DFT results

compound & space group & case & method & remark & result \\
\hline
monoclinic HfO2 & P2_1/c & Te_O center, on O bonded to 3 Hf at 2.08 Å on average, magnetization 0 μB per cell at charge 0 and 1 μB per cell at charge -1 & DD-r²SCAN & from an extrapolated curve; such barriers missed their lab check, and real ones can be far lower & classical capture barrier from the configuration-coordinate curves (electron capture at charge 0) 0.00 eV; Marcus capture barrier (electron capture at charge 0) 0.01 eV \\
GaInZnO4 & R3m & Bi_Zn center & hybrid DFT (HSE06) & - & emission width at 300 K (electron capture at charge +2) 0.59 eV \\